DD-RSH-CAM predicts that K on In's site in zinc-blende InP in F-43m has a nearest-neighbour K–P distance, charge state 0 of 2.93 Å, an off-center distance of the K dopant, charge state 0 of 1.29 Å, a nearest-neighbour K–P distance, charge state -1 of 2.79 Å, an off-center distance of the K dopant, charge state -1 of 1.06 Å, a nearest-neighbour K–P distance, charge state -2 of 2.83 Å and an off-center distance of the K dopant, charge state -2 of 1.05 Å.